According to r2SCAN meta-GGA, V₅Mn₄Cu intermetallic (P4/mmm, no. 123) (3 GPa) has a density of states within about 0.2 eV of the Fermi level of 0.511 states/eV per atom.